{"formula": "Si2CGe", "sg": "P-4m2", "case": "gallium-on-silicon substitution, 12.5% Ga", "xc": "revPBE", "electronic density of states near the Fermi level (within about 0.4 eV) [states/eV per atom]": 0.159}
{"formula": "Pd4Se3S5", "sg": "R3", "case": "I substituting for S (site 3 of 3), 10% I", "xc": "DFT (r2SCAN)", "electronic density of states near the Fermi level (within about 0.4 eV) [states/eV per atom]": 0.563}
{"formula": "Pt2CuAl6", "sg": "P-3m1", "xc": "MS2", "electronic density of states near the Fermi level (within about 0.4 eV) [states/eV per atom]": 0.340}
{"formula": "Sr2NbTiO6", "sg": "P4/mmm", "xc": "LAK", "electronic density of states near the Fermi level (within about 0.4 eV) [states/eV per atom]": 0.219}
{"formula": "AlCu", "sg": "R-3m", "xc": "PBE+D3(BJ)", "remark": "doubtful: the k-mesh, or the interpolation on it, may be too coarse", "electronic density of states near the Fermi level (within about 0.4 eV) [states/eV per atom]": 0.317}
{"formula": "delta-WC", "xc": "DFT (r2SCAN)", "electronic density of states near the Fermi level (within about 0.4 eV) [states/eV per atom]": 0.136}
{"formula": "RuCuAl4", "sg": "I422", "xc": "rev-vdW-DF2", "electronic density of states near the Fermi level (within about 0.4 eV) [states/eV per atom]": 0.487}
{"formula": "GaAlNAs", "sg": "R3m", "xc": "DFT-PBEsol", "electronic density of states near the Fermi level (within about 0.4 eV) [states/eV per atom]": 0.160}